Simulation summary

crystal & functional & remark & shortest adsorbate-to-substrate Ta–N bond distance [Å] & nearest-neighbour distance from adsorbate Ta to surface Ta [Å] & shortest adsorbate-to-substrate I–Ta bond distance [Å] & shortest adsorbate-to-substrate N–Ta bond distance [Å] & longest tantalum-iodine bond length in the adsorbate [Å] & intramolecular I–H bond length of the adsorbed species [Å] \\
\hline
Ta(HI)(NH)I2* on the N-terminated ε-TaN(10-11) surface & rev-vdW-DF2 & some starts fell apart, so it may be short-lived & 2.04 & 2.78 & 2.92 & 2.15 & 2.97 & 1.65 \\